We ran PBEsol on a single Cu adatom at a B-type step on Cu(111) with Sn in every other edge site (remark: the same calculation in r2SCAN+rVV10 missed its lab check on metal adatoms; the adatom is metastable, as it's lower once it enters or rearranges the surface; the added element's arrangement is assumed) and found that its adsorption energy at the step foot, relative to the free atom (negative = bound) is -3.675 eV. When a Ru(0001) B step with a triangular microfacet, Ag at every third edge position and a single Ru adatom at it is calculated with PBEsol (remark: the same calculation in r2SCAN+rVV10 missed its lab check on metal adatoms; the adatom is metastable, as it's lower once it enters or rearranges the surface; functionals disagree on its spin; the added element's arrangement is assumed), the adsorption energy at the step foot, relative to the free atom (negative = bound) is -6.828 eV. When a single Ir adatom at a B-type step on Ir(111) with Ti in every other edge site is calculated with PBEsol (remark: the same calculation in r2SCAN+rVV10 missed its lab check on metal adatoms; the adatom is metastable, as it's lower once it enters or rearranges the surface; the added element's arrangement is assumed), the adsorption energy at the step foot, relative to the free atom (negative = bound) is -7.439 eV. We ran PBEsol on an Mo self-adatom at a close-packed step on Mo(110), Bi impurities filling alternate edge positions (remark: the same calculation in r2SCAN+rVV10 missed its lab check on metal adatoms; the adatom is metastable, as it's lower once it enters or rearranges the surface; the added element's arrangement is assumed) and found that its adsorption energy at the step foot, relative to the free atom (negative = bound) is -6.171 eV. We ran RPBE on Rh/Rh(111), single adatom at an A-type step with alternating Rh and Ti edge atoms (remark: the same calculation in r2SCAN+rVV10 missed its lab check on metal adatoms; the added element's arrangement is assumed) and found that its adsorption energy at the step foot, relative to the free atom (negative = bound) is -4.957 eV.